Simulation summary

We ran DFT-r2SCAN on Al substituting for Si at the Σ9 (221)[1-10] symmetric tilt grain boundary in fluorite CoSi2 (substituting for Si 2.8 Å from the boundary plane, one solute atom per 1.27 nm²) (remark: not checked against measurements) and found that its segregation energy from a substitutional site in bulk CoSi2 (negative if bound) is 0.05 eV.

We ran DFT-PBEsol on polar o-Hf0.5Zr0.5O2 with 6.25% of the cations replaced by Ga and 1.56% of the O sites left vacant as compensation ((111) layer strained biaxially by +1%, random alloy modelled by a single Hf15Zr15Ga2O63 SQS, no domain walls, long axis as 1 and polarization direction as 3, fluorite taken as the nonpolar reference) (remark: not checked against measurements) and found that its elastic constant C44 is 71 GPa, its elastic constant C55 is 62 GPa and its elastic constant C66 is 99 GPa.

We ran RPBE//rev-vdW-DF2 on the MoI4* + H* -> MoI3* + HI* step on the Si-terminated tetragonal MoSi2(112) slab (remark: close to its periodic image, so may depend on the cell's size; further bonds break past the saddle) and found that its activation barrier from the separately adsorbed reactants is 1.83 eV.

When the removal of one surface atom as MgF2(g) on previously adsorbate-free (100) face of MgO loaded with 5.7 HF per square nanometer (surface unit cell of 1.41 nm²) is calculated with RPBE//r²SCAN+rVV10 (remark: not checked against measurements; a rebuilt layer, which a real surface needn't reach; an upper bound), the removal energy (at the easiest site found, with any ligands taken from the surface) is 4.53 eV.

We ran DFT-r2SCAN on an O atom (bonded to 4 In; 2.57 Å from the defect) at interstitial H (charge -1; as H on metal; nearest metals Ga at 1.7 Å, In at 1.9 Å, In at 3.0 Å, Ga at 3.0 Å and In at 3.2 Å) in In-Ga-Zn oxide (amorphous, 2:1:2 metal atomic ratio) (remark: such values missed their lab check; a learned potential made the glass; usually not the lowest form at this charge) and found that its quadrupole coupling C_Q of ¹⁷O is -1.90 MHz and its field-gradient asymmetry η is 0.50.

We ran G0W0@r²SCAN + r²SCAN relaxation energies on the Ir_Si defect in Si (remark: not converged with the cell's size; spin-orbit coupling matters here, and is left out; less sure for a partly filled d or f shell; a charge may not be stable; not checked against measurements) and found that its transition level above valence band (0/-1) is 1.15 eV. In the lab, Si (Fd-3m) shows a defect level below the conduction band of 0.24 eV (for Ir, acceptor, substitutional, DLTS).

We ran PBE0-D3(BJ) on r²SCAN+rVV10 geometries on the reaction Si-CH3 + H2O → Si-OH + CH4 of one molecule with one Si-CH3 bond in porous organosilicate glass (SiCOH) with a CH3:Si ratio of 2:3 (Si27C18O45H54 model) (attack at the Si of one SiO3C1 unit, 1.84 Å bond taken as typical, leaving C attached to 3 H and 1 Si at 110°, 111° and 111° to this bond) (remark: the same calculation in r2SCAN+rVV10 missed its lab check on reaction energies; the glass is a bond-switching model) and found that its reaction energy (from the free gas and the empty glass, with the by-product removed to the gas, negative if favourable) is -1.02 eV.

When the initial uptake of tricarbonyl(trimethylenemethane)ruthenium with no inhibitor on unterminated Ru(0001) vs. β-Si3N4(0001) functionalized with OH at 6.0/nm² and NH at 6.0/nm² (at 10 Pa precursor) is calculated with transition-state theory on r²SCAN+rVV10 (no better than guessing on published processes) (remark: this method missed its lab check on sticking probabilities; first steps on ideal surfaces, not a film's selectivity; the slab has a lower form; this approach missed its lab check on selectivity; uptake on Ru(0001) may be too high; uptake on hydroxylated Si3N4 may be too low), the log10 of the uptake rate on Ru(0001) over that on hydroxylated Si3N4 (150 °C) is 14.7 and the log10 of the uptake rate on Ru(0001) over that on hydroxylated Si3N4 (250 °C) is 13.7.